calcium tin telluride Ca$_4$SnTe$_5$ [P2$_1$/m], (001) slab | r2SCAN (remark: may be polar) | surface energy 0.76 J/m²
(001)-oriented Al₂Zn₄AgLiO₈ surface [Pc] | r2SCAN | surface energy 1.13 J/m²
titanium oxide Ti$_6$O$_{11}$ [C2/m], (20-3) slab | r2SCAN | surface energy 0.89 J/m²
CaGaGeN$_3$ [Cc], (110) slab | r2SCAN (remark: may be polar) | surface energy 1.51 J/m²
WRu$_2$Ir intermetallic [Pmm2], (101) slab | r2SCAN | surface energy 3.14 J/m²
barium cadmium selenide BaCdSe$_2$ [Pnma], (212) slab | r2SCAN | surface energy 0.46 J/m²
zinc gallium tin arsenide Zn$_5$Ga$_{16}$Sn$_3$As$_{24}$ [P2], (100) slab | r2SCAN | surface energy 0.70 J/m²
KBa$_2$O(AsO$_4$) [I4/mcm], (112) slab | r2SCAN | surface energy 0.57 J/m²
TaNb2Re3 [Pm], (001) surface | r2SCAN | surface energy 3.18 J/m²
Li$_4$Sc$_3$Zr$_7$Ir$_8$Cu$_3$Sn$_6$Sb$_4$ [Cm], (100) slab | r2SCAN (remark: may be polar) | surface energy 1.53 J/m²
potassium silver yttrium fluoride KAgY$_2$F$_8$ [P2$_1$/m], (110) slab | r2SCAN | surface energy 0.60 J/m²
HgZr4N3 [P63/mmc], (10-10) surface | PBEsol | surface energy 1.89 J/m²
rubidium scandium telluride RbScTe$_2$ [P6$_3$/mmc], (10-12) slab | r2SCAN+rVV10 | surface energy 0.45 J/m²
ruthenium germanide Ru$_3$Ge [P4/mmm], (001) slab | r2SCAN | surface energy 1.54 J/m²
Zr$_8$C$_5$O$_4$ [C2/m], (20-1) slab | r2SCAN | surface energy 1.20 J/m²
Bi10Ge4O23 [P1], (01-2) surface | r2SCAN | surface energy 0.60 J/m²
IrS [P42/mmc], (101) surface | r2SCAN+rVV10 | surface energy 0.72 J/m²
Ca$_3$Cu$_4$Zn$_4$ intermetallic [I-43m], (110) slab | r2SCAN | surface energy 1.06 J/m²
beryllium gallium selenide BeGa$_2$Se$_4$ [I-42m], (001) slab | r2SCAN+rVV10 | surface energy 0.67 J/m²
calcium nickel germanide CaNiGe$_3$ [I4mm], (112) slab, no spin | r2SCAN | surface energy 0.87 J/m²
TiTa2W3Re4 [R-3m], (11-20) surface | r2SCAN | surface energy 3.41 J/m²
Zr5Sn3O [P63/mcm], (0001) surface | r2SCAN | surface energy 1.40 J/m²
magnesium vanadium boride Mg$_2$VB$_4$ [R-3m], (0001) slab | r2SCAN | surface energy 1.02 J/m²
La6Cu5Sb8 [I-4], (101) surface | r2SCAN | surface energy 0.95 J/m²
NiCuGa$_3$ intermetallic [P3m1], (10-10) slab, no spin | r2SCAN | surface energy 1.14 J/m²
Sb$_7$Te [R-3m], (0001) slab | r2SCAN+rVV10 | surface energy 0.21 J/m²
LaB$_3$O$_6$ [C2/c], (010) slab | r2SCAN | surface energy 0.62 J/m²
Na2LiSb [F-43m], (331) surface | r2SCAN+rVV10 | surface energy 0.53 J/m²
ZnAlAsTe [Pmn2$_1$], (110) slab | r2SCAN | surface energy 0.46 J/m²
RhZn2Ga [Cmme], (011) surface | r2SCAN+rVV10 | surface energy 1.43 J/m²
Ti$_2$OTe$_2$ [I4/mmm], (001) slab | r2SCAN | surface energy 0.05 J/m²
Cu3Hg2Al2 [I4/mmm], (001) surface | r2SCAN | surface energy 0.28 J/m²